Calculated properties

a-GeO<sub>2</sub>, reaction Ge-O + CH3OH → Ge-OCH3 + H-O of one molecule with one Ge-O bond, at one 1.75 Å bond picked for a low transition state, with the attacked Ge bonded to 4 O, and the leaving O to 2 Ge at an angle of 113° to the bond by r2SCAN+rVV10 (remark: a learned potential made the glass; the attacked bond doesn't fully break) → zero-point correction to the transition-state energy (relative to the free gas and the empty glass) -0.06 eV, zero-point correction to the reaction energy (from the free gas and the empty glass) 0.04 eV